DFT results

| crystal | symmetry | system | functional | remark | result |
|---|---|---|---|---|---|
| Sc6In2N | Fm-3m, #225 | (111) in-plane biaxial strain of +3% | DFT-r2SCAN | - | volume 21.3 A^3/atom |
| ordered BaMg0.75Zn0.25 | P4/mmm, #123 | +2.4% biaxial strain in (001), no Poisson relaxation | DFT-r2SCAN | - | mean nearest-neighbor separation 3.751 Å; distance from zinc to the closest atom in its first coordination shell 3.649 Å; longest Zn–neighbour distance in the first coordination sphere 3.649 Å |
| NbVO4 | Pmn21, #31 | - | DFT-r2SCAN | - | polycrystalline P-wave velocity 5.972 km s⁻¹; vt (polycrystal) 3.344 km s⁻¹; elastic-constant Debye temperature TD 482.0 K |
| Hf2Co6C | Fm-3m, #225 | - | DFT-r2SCAN | - | incompressibility 231 GPa |
| Fe2As2O7 | P21/c | - | MACE-MPA-0 (machine-learned potential) | doubtful: it relaxed to a cell whose proportions differ from the given one's by over 8%; without LO-TO splitting | highest-frequency Γ mode without LO–TO splitting 859 cm^-1 |
| CaPbTeO6 | P312, #149 | keeping the SrPbTeO6 lattice | DFT (LDA) | - | hole effective mass (harmonic mean over directions) 4.580 m₀ |
| ordered GaTe0.5Se0.5 | P-3m1, #164 | - | BEEF-vdW | - | hole effective mass (harmonic mean over directions) 0.323 m₀ |
| ordered Rb1.5KLi0.5Sb | R-3m, #166 | - | PET-OMAD-S (machine-learned potential) | - | volume 38.5 A^3/atom |